First-principles data

At the r2SCAN with semicore states level, an O atom (bonded to 1 In and 2 Ga at 1.83 to 2.11 Å) in InGaZnO4 in a low-density amorphous state at 4.75 g/cm³ (defect-free, quenched sample 7) (remark: such values missed their lab check; a learned potential made the glass) shows a C_Q(¹⁷O) of 5.81 MHz.